{"formula": "Co2Ti4Si2Ge3", "sg": "Ibam, no. 72", "xc": "PBE", "unit-cell parameter a [Å]": 7.689, "b [Å]": 16.12, "unit-cell parameter c [Å]": 5.048}
{"formula": "GeSi7", "sg": "Pm, no. 6", "xc": "PBEsol", "unit-cell parameter a [Å]": 6.353, "b [Å]": 3.847, "unit-cell parameter c [Å]": 6.655, "density ρ [g/cm3]": 2.749, "mean NN distance [Å]": 2.353, "β (conventional cell) [degrees]": 90.00}
{"formula": "hexagonal Na3Sb", "sg": "P63/mmc", "case": "at 0.5 GPa", "xc": "r2SCAN", "unit-cell parameter a [Å]": 5.277, "unit-cell parameter c [Å]": 9.397, "density ρ [g/cm3]": 2.795, "mean NN distance [Å]": 3.085, "d_min(Sb–first shell) [Å]": 3.047, "maximum distance from Sb to its first-shell neighbors [Å]": 3.429, "expt.": "Na3Sb (Na3As type, P63/mmc) at ambient pressure: density = 2.67 g/cm³; Na3Sb (α, hexagonal, P63/mmc) at ambient pressure: a = 5.36, c = 9.5 Å"}
{"formula": "rutile CrO2", "sg": "P42/mnm", "xc": "r2SCAN", "unit-cell parameter a [Å]": 4.418, "unit-cell parameter c [Å]": 2.919, "density ρ [g/cm3]": 4.896, "mean NN distance [Å]": 1.892, "expt.": "a = 4.41, c = 2.91 Å (tetragonal), density = 4.89 g/cm³ (tetragonal, 298 K)"}